glassy HfO$_2$, reaction Hf-O + HBr → Hf-Br + H-O of one molecule with one Hf-O bond, single site picked for low TS energy, d(Hf–O) = 1.92 Å, attacked Hf coordination 7 O, leaving O coordination 2 Hf, ∠Hf–O–Hf = 113°, results for the product by r2SCAN+rVV10 (remark: a learned potential made the glass; other bonds change too; the molecule falls apart with no barrier; the attacked bond doesn't fully break) -> net charge on the attacked Hf by Bader partitioning 2.61 e, leaving O Bader charge -1.31 e, Bader effective charge of the Br atom originating from the molecule -0.60 e, Bader effective charge of the H atom that undergoes transfer 0.62 e